formula & symmetry & case & method & quadrupole coupling eQVzz/h of ²⁷Al [MHz] & net spin on the atom (in its Voronoi cell) [electrons] \\
\hline
α-Al2O3 & R-3c & Si on Al's site next to a vacancy of Al, charge -1, spin 1/2, about C1 symmetry, nucleus: Al with 6 O at 1.86 to 1.94 Å, 1.89 Å from the atom with the most spin & PBEsol on HSE06 geometries & -2.92 & -0.003 \\
aluminum nitride (AlN) & - & missing Al atom, charge -1, spin 1, about Cs symmetry, nucleus: Al with 4 N at 1.87 to 1.93 Å, 1.87 Å from the atom with the most spin, mean of 2 alike & PBEsol on HSE06 geometries & 6.16 & 0.000 \\